First-principles data

Task: estimate the optB86b-vdW on r2SCAN geometries result for a neutral N vacancy in TaN [P-6m2] (rich limits set by the pure elements or spontaneous vacancies, ignoring other compounds) (remark: not checked against measurements; may not be converged with the cell's size).
Answer: defect formation energy (Ta-rich) 2.38 eV and defect formation energy (N-rich) 5.05 eV

Q: What does a mean-field microkinetic model on r2SCAN+rVV10//rev-vdW-DF2 (worse than guessing on published processes) give for the MoOF4/H2 thermal ALD process for Mo on Mo(110) (doses: 10 Pa for 2 s then 100 Pa for 10 s, with 5 s purges) (remark: this model missed its lab check; saturation is unsure, as dense layers rebuild the surface)?
A: The lower limit of the ALD temperature window (scanned from 50 to 400 °C) is 350 °C and the atomic layer deposition window, upper temperature (scanned 50–400 °C) is 400 °C.

Q: What does rev-vdW-DF2 give for CH3I adsorbed on Si-terminated IrSi(011) (axes b < a < c) (remark: this method missed its lab check)?
A: The binding energy to the surface (negative if bound) is -0.64 eV and the E_form (ref. CH4(g), HI(g), H2(g)) is 0.02 eV.

Q: What does rev-vdW-DF2 give for a parallel bilayer of HfSe2 on GaSe midway between AbbA BcA and AbbA CaB stacking (stacking listed bottom to top, anions in uppercase, layers strained to a common in-plane lattice constant) (remark: not checked against measurements)?
A: The electrostatic potential offset between vacuum plateaus (top minus bottom) is -33.7 mV.

Q: What does RPBE give for a substitutional cadmium impurity at the titanium site (Cd(Ti)) in TiN (remark: not checked against measurements)?
A: The defect relaxation volume is 7.6 Å3, the strain derivative of the formation energy under tensile biaxial strain in the (001) plane is -192 meV/% and the formation energy change per unit tensile strain under [100] uniaxial stress is -78 meV/%.

Task: estimate the harmonic transition-state theory on RPBE//rev-vdW-DF2 result for SiH3Br* → SiH2Br* + H* on W(110) (remark: it probably has a faster way to split).
Answer: log10(k_f/s⁻¹) at 200 °C 12.9, log10(k_f/s⁻¹) at 300 °C 12.9, log10(k_f/s⁻¹) at 400 °C 12.9, lg(k_rev/s⁻¹) at 300 °C, site-normalised, unit coverages 9.2 and reactive sticking coefficient at 300 °C (log10) 0.0

Q: What does r2SCAN+rVV10//rev-vdW-DF2 give for single-atom H adsorbate on the mixed Hf+N termination of HfN(100) (remark: the same calculation in rev-vdW-DF2 missed its lab check; the program warned about an electronic state)?
A: The ΔE_form, H2(g) reference is -0.57 eV.

Task: estimate the r²SCAN result for hydrogen at an interstitial site (H(i)) in InGaZnO4 [P2/m] (Ga and Zn ordered in rows, charge +1, C1 but nearly Cs symmetry, local vibrational mode: the 3rd highest of 3, a bend or wag of H across its bond to O) (remark: may lie within the host's longitudinal optical band).
Answer: proportion of the vibrational mode's kinetic energy localised on the hydrogen of the defect 0.73, kinetic energy fraction of the mode localized on an O atom near the defect 0.03 and fraction of the mode's kinetic energy on one O atom 0.97 Å from the defect H atom 0.03